Calculated properties

formula; space group; system; method; volume [Å3/atom]
Hf3SeS5; R3; -; optB88-vdW; 23
Hf1 S1 Se1; #62; -; r2SCAN meta-GGA; 21
Ta5Nb3; P4/mmm; -; PET-OMAD-S (machine-learned potential); 18
ordered La₂S₂Te₀.₅Se₀.₅; #12; -; r2SCAN meta-GGA; 35
Ga1 N2 Zn1; #115; -; rVV10; 12
Al1 Co2 Cr1; #225; (001) plane strained biaxially by +1%; HSE06 hybrid DFT; 12
Rh2 Sc1 Zr1; #123; -; HISS+SOC; 17
Ag1 F4 P1; #123; -; r2SCAN meta-GGA; 12
In1 N4 Sc2 Y1; #166; -; DFT-LDA; 12
B1 C4 Cu1 N4; #215; (111) plane strained biaxially by -2.4%; DFT (PBEsol); 15
C1 Ta1 Zr1; #12; -; r2SCAN meta-GGA; 15
ordered In₀.₅Al₀.₅N; #26; (010) plane strained biaxially by -2.4%; r2SCAN-L; 12
Ba1 Ca1 S3 Zn1; #63; -; PET-OMat-S (machine-learned potential); 25
In2Al4N3Sb3; P3m1; -; r2SCAN+SOC; 21
Mg4Al3GaAs4O4; P1; -; DFT (PBEsol); 17
ordered K₂PtSe₀.₅S₁.₅; #5; -; r2SCAN+SOC; 25
Sn2 Te6 Ti1; #148; -; r2SCAN+rVV10; 31
ReIr5; Cmmm; -; r2SCAN meta-GGA; 14
Bi1 Te2 Tl1; #160; -; PET-OMat-S (machine-learned potential); 37
Be2CdZnSe4; P3m1; -; DFT (PBEsol); 21
As1 N2 Ti3; #194; -; MACE-MPA-0 (machine-learned potential); 12
InGeS3; C2/m; -2% biaxial strain in the (001) plane; rVV10; 23
Ru1 Ti5; #65; +1% uniaxial deformation along [100]; r2SCAN+SOC; 16
Ir4 Ni1 Si2; #166; -; HSE06 hybrid DFT; 13